DFT results

According to PBEsol, rhombohedral GeSi7 in R3 (remark: metallic, and in good metals electrons carry most of the heat; the lattice part leaves out scattering by electrons, so may be too high) has a lowest optical phonon at the zone centre (negative if imaginary) of 118.3 cm⁻¹, a mean lattice thermal conductivity at 300 K of 9.066 W/(m K), a lattice thermal conductivity across the c axis at 300 K of 8.627 W/(m K), a lattice thermal conductivity along the c axis at 300 K of 9.946 W/(m K) and a mean lattice thermal conductivity at 300 K with a single isotope of each element of 9.291 W/(m K).
According to r2SCAN, rhombohedral SnInAg2Sb2 in R3m (uniaxial ε_[0001] = -2.25%, ε_⊥ = 0) has a lowest optical phonon at the zone centre (negative if imaginary) of 33.28 cm⁻¹.
According to HSE06, orthorhombic AlY2Si2 in Immm has a lowest optical phonon at the zone centre (negative if imaginary) of 147.8 cm⁻¹.
At the PET-OMAD-S (machine-learned potential) level, MgHg3S2Te2 in Amm2 shows a lowest optical phonon at the zone centre (negative if imaginary) of 11.71 cm⁻¹.
At the PBEsol level, tetragonal NbTiSc2Ge2 in P-4m2 shows a lowest optical phonon at the zone centre (negative if imaginary) of 123.1 cm⁻¹, a resistivity from phonons at 300 K (in the basal plane) of 45.50 μΩ cm, a resistivity from phonons at 300 K (along c) of 79.45 μΩ cm, an electron-phonon coupling constant λ of 0.335 and an electrons' mean free path at 300 K of 3.309 nm.
According to PET-OMat-S (machine-learned potential), rhombohedral CdRu2Ba in R-3m has a lowest optical phonon at the zone centre (negative if imaginary) of 39.30 cm⁻¹.
At the HSE06 level, tetragonal CoSc4 in I4/m shows a lowest optical phonon at the zone centre (negative if imaginary) of 98.87 cm⁻¹.
At the PET-OMat-S+D3(BJ) (machine-learned potential) level, rhombohedral In2BaP2 in R-3m shows a lowest optical phonon at the zone centre (negative if imaginary) of 57.77 cm⁻¹, a mean lattice thermal conductivity at 300 K of 6.951 W/(m K), a lattice thermal conductivity across the c axis at 300 K of 7.485 W/(m K), a lattice thermal conductivity along the c axis at 300 K of 5.882 W/(m K) and a mean lattice thermal conductivity at 300 K with a single isotope of each element of 6.982 W/(m K).
At the PBEsol level, tetragonal lead(IV) fluoride in I41/amd shows a lowest optical phonon at the zone centre (negative if imaginary) of 80.04 cm⁻¹, a mean electronic relative permittivity of 3.384 and a long-wavelength refractive index (mean over directions) of 1.839.
According to SevenNet-l3i5 (machine-learned potential), InB3N4 in Cm has a lowest optical phonon at the zone centre (negative if imaginary) of 132.8 cm⁻¹.
At the PBEsol level, orthorhombic NiPtHf2 in Amm2 shows a lowest optical phonon at the zone centre (negative if imaginary) of 97.84 cm⁻¹.
At the PET-MAD-S 1.6 (machine-learned potential) level, tetragonal CuAuPt4 in P4/mmm shows a lowest optical phonon at the zone centre (negative if imaginary) of 45.95 cm⁻¹.
According to SevenNet-0 (machine-learned potential), tetragonal HgCdMg2Se4 in I-4 has a lowest optical phonon at the zone centre (negative if imaginary) of 39.17 cm⁻¹.
At the r2SCAN level, FePt2Ni in P4/mmm shows a lowest optical phonon at the zone centre (negative if imaginary) of 101.9 cm⁻¹.
At the r2SCAN level, orthorhombic AgPdRhZr in Pmmm shows a lowest optical phonon at the zone centre (negative if imaginary) of 121.8 cm⁻¹.
At the HSE06 level, BeCdPo2 in Pmn21 shows a lowest optical phonon at the zone centre (negative if imaginary) of 25.64 cm⁻¹.